{"formula": "InNi2Sc2", "sg": "P4/mbm, tetragonal", "xc": "DFT-PBEsol", "remark": "doubtful", "density of states within about 0.2 eV of the Fermi energy [states/eV per atom]": 0.757}
{"formula": "AlHgAu2Sc4", "sg": "C2/m, monoclinic", "xc": "HSE12", "density of states within about 0.4 eV of the Fermi energy [states/eV per atom]": 0.453}